We ran r²SCAN on Cu₃AuS₂ (#1) and found that its Cu-projected mean phonon frequency is 123 cm-1, its Au-projected mean phonon frequency is 75 cm-1 and its S-projected mean phonon frequency is 288 cm-1. When Ca₂Bi₂Se₅ (#164) is calculated with r2SCAN+rVV10, the Ca-projected mean phonon frequency is 179 cm-1, the Bi-projected mean phonon frequency is 75 cm-1 and the Se-projected mean phonon frequency is 125 cm-1.